ωB97X-D3(BJ) gives the homogeneous gas-phase protolytic reaction between SiH2Cl2 and HCl producing SiHCl3 and H2 a Si-Cl bond length in the first product (bond formed by the reaction) of 2.03 Å, a Mayer's bond order for the new silicon-chlorine bond in the first-listed product of 1.22, a Hirshfeld charge of Si in the first product of 0.35 e, a length of the new H-H bond in the second product of 0.76 Å and a MBO of the newly formed H–H bond in the second product of 1.00. ωB97X-D3(BJ) predicts that the reactant complex of the gas-phase ligand exchange WO2Cl2 + SiH3N(CH3)2 → WO2(N(CH3)2)Cl + SiH3Cl (spin-zero state) has a Si-Cl bond distance (bond that forms during the reaction) of 3.11 Å and a Mayer bond order of the Si–Cl bond formed in the reaction of 0.06. ωB97X-D3(BJ) predicts that the gas-phase reaction SiCl3(CH2CH2CH3) + Si(OH)(OSiH3)3 → Si(OSiH3)3(OSiCl2(CH2CH2CH3)) + HCl (second reactant: a molecular model of a lone silanol; surface modeled: silica) has a length of the first reactant's silicon–chlorine bond undergoing reaction of 2.04 Å, a MBO of the reacting Si–Cl bond in reactant 1 of 1.20, a q_Hirshfeld(Si) in the first reactant of 0.36 e, a bond distance d(H–O) (reactant 2, reacting bond) of 0.96 Å and a Mayer bond index for the H-O bond that reacts in the second reactant of 0.93. ωB97X-D3(BJ) predicts that the post-reaction complex of the ligand exchange SiCl4 + Al(CH3)3 → SiCl3CH3 + Al(CH3)2Cl in the gas phase (spin-zero state) has a Si-Cl bond length (bond that breaks during the reaction) of 3.76 Å, a Mayer bond index of the Si-Cl bond that the reaction cleaves of 0.02, an Al-C bond length (bond that breaks during the reaction) of 3.95 Å, a Mayer bond index of the Al-C bond that the reaction cleaves of 0.00, a Si-C bond distance (bond that forms during the reaction) of 1.83 Å and a Mayer bond order of the Si–C bond formed in the reaction of 1.20.